{"formula": "single Co adatom on Cu(100) with Ir in a quarter of its top layer", "xc": "r²SCAN+rVV10", "remark": "the added element's arrangement is assumed", "distance to the nearest Ir atom (at the easiest hop's saddle) [Å]": 2.33, "height above the clean surface's outermost atom (at the easiest hop's saddle) [Å]": 1.92, "Bader charge (at the easiest hop's saddle) [e]": 0.30, "magnitude of its Hirshfeld spin moment (at the easiest hop's saddle) [μB]": 2.26}
{"formula": "a single W adatom on two layers of pseudomorphic Ir on Ru(0001)", "xc": "r²SCAN+rVV10", "remark": "the program warned about an electronic state; the added element's arrangement is assumed", "distance to the nearest Ir atom (at the easiest hop's saddle) [Å]": 2.28, "height above the clean surface's outermost atom (at the easiest hop's saddle) [Å]": 1.72, "Bader charge (at the easiest hop's saddle) [e]": 0.87, "magnitude of its Hirshfeld spin moment (at the easiest hop's saddle) [μB]": 0.00}